Formula, Space group, System, Theory, Remark, Result
FeCo4Zn5, P4/mmm, -, OFR2, -, "near-Fermi-level density of states (DOS, window half-width ≈ 0.2 eV) 0.903 states/eV per atom; spin polarization around the Fermi energy -70.36 %; largest local spin magnetic moment μ_spin 2.436 μB"
ScNi2Cd, Fm-3m, on the lattice of ScPd2Cd, revTPSS, -, "near-Fermi-level density of states (DOS, window half-width ≈ 0.2 eV) 0.789 states/eV per atom; ⟨v_F⟩ 4.440 10⁵ m/s; largest local spin magnetic moment μ_spin 0.000 μB"
Sn4AsP3, Pm-3m, -, HSE06, -, "near-Fermi-level density of states (DOS, window half-width ≈ 0.2 eV) 0.289 states/eV per atom"
Fr2CuCl5, P4/mmm, +0.75% biaxial strain in the (001) plane, PBEsol, -, "near-Fermi-level density of states (DOS, window half-width ≈ 0.2 eV) 0.508 states/eV per atom; spin polarization around the Fermi energy 46.88 %; energy relative to the unstrained structure 0.050 meV/atom; mean in-plane stress (negative in compression) 0.102 GPa"
Y4InGaN2, P-6m2, -, MS0, -, "near-Fermi-level density of states (DOS, window half-width ≈ 0.2 eV) 0.501 states/eV per atom"
AgSn, Cmcm, -, rSCAN, -, "near-Fermi-level density of states (DOS, window half-width ≈ 0.2 eV) 0.356 states/eV per atom; ⟨v_F⟩ 10.70 10⁵ m/s"
ordered YP0.2As0.8, Immm, -, PBEsol, -, "near-Fermi-level density of states (DOS, window half-width ≈ 0.2 eV) 0.116 states/eV per atom"
CoPtAl2, P21, +1.5% uniaxial strain along [100], r²SCAN, -, "near-Fermi-level density of states (DOS, window half-width ≈ 0.2 eV) 0.230 states/eV per atom; spin polarization around the Fermi energy -16.56 %; largest local spin magnetic moment μ_spin 1.184 μB"
bismuth tantalum telluride BiTaTe4, C2/m, -, LDA, -, "near-Fermi-level density of states (DOS, window half-width ≈ 0.2 eV) 0.458 states/eV per atom"
Mo2IrCo5 intermetallic, Amm2, -, r²SCAN, -, "near-Fermi-level density of states (DOS, window half-width ≈ 0.2 eV) 0.577 states/eV per atom; spin polarization around the Fermi energy 17.15 %; largest local spin magnetic moment μ_spin 1.145 μB"
hafnium tantalum tin sulfide HfTaSnS6, P3m1, -, r²SCAN+D3(BJ), -, "near-Fermi-level density of states (DOS, window half-width ≈ 0.2 eV) 0.251 states/eV per atom"
VSn2, P6422, -, r²SCAN, -, "near-Fermi-level density of states (DOS, window half-width ≈ 0.2 eV) 0.243 states/eV per atom; spin polarization around the Fermi energy -87.42 %; largest local spin magnetic moment μ_spin 1.192 μB"
Np2Rh2Sn intermetallic, P4/mbm, +1% uniaxial strain along [001], PBEsol, -, "near-Fermi-level density of states (DOS, window half-width ≈ 0.2 eV) 2.717 states/eV per atom; spin polarization around the Fermi energy 78.61 %; largest local spin magnetic moment μ_spin 3.329 μB; energy relative to the unstrained structure 0.494 meV/atom; uniaxial stress σ (positive in tension) 0.626 GPa"
Ta2AlSe2, R-3m, -, r²SCAN+D3(BJ), -, "near-Fermi-level density of states (DOS, window half-width ≈ 0.2 eV) 0.443 states/eV per atom"
FeCo2Ru5 intermetallic, Cmmm, -, PBEsol, not the ground state, "near-Fermi-level density of states (DOS, window half-width ≈ 0.2 eV) 1.205 states/eV per atom; spin polarization around the Fermi energy 3.93 %; largest local spin magnetic moment μ_spin 1.726 μB"
Co2Pt7, P-31m, on the lattice of Rh2Pt7, HISS, -, "near-Fermi-level density of states (DOS, window half-width ≈ 0.2 eV) 0.392 states/eV per atom; spin polarization around the Fermi energy -38.10 %; largest local spin magnetic moment μ_spin 2.522 μB"